r2SCAN+rVV10 run on I4/mmm TiAl3(112) on Pnma LaBO3(100) finished: minimum interfacial distance = 1.95 Å, dipole-induced potential shift at the interface = 1.56 eV
r2SCAN+rVV10 run on Pm-3m BaMoO3(111) on R-3 CaSnO3(0001) finished: minimum interfacial distance = 2.20 Å, dipole-induced potential shift at the interface = 3.76 eV
r2SCAN+rVV10 run on TiC(100) on an YInO3(10-10) substrate finished: minimum interfacial distance = 1.99 Å, dipole-induced potential shift at the interface = 0.76 eV
r2SCAN+rVV10 run on V3Ge(111) on a CrGeTe3(0001) substrate finished: minimum interfacial distance = 2.58 Å, dipole-induced potential shift at the interface = -0.84 eV
r2SCAN+rVV10 run on P4/nmm InBi(001) on R-3m NaTlO2(10-14) finished: minimum interfacial distance = 2.77 Å, dipole-induced potential shift at the interface = 0.14 eV
r2SCAN+rVV10 run on ScNi2(110) on an InGaAs2(112) [zincblende (110)] substrate finished: minimum interfacial distance = 2.32 Å, dipole-induced potential shift at the interface = -0.29 eV
r2SCAN+rVV10 run on P63/mmc Tl(10-10) on I4/mmm SnF4(001) finished: minimum interfacial distance = 2.49 Å, dipole-induced potential shift at the interface = -3.27 eV
r2SCAN+rVV10 run on Ta2AlC(0001) on a CuAlTe2(103) substrate finished: minimum interfacial distance = 2.56 Å, dipole-induced potential shift at the interface = -0.18 eV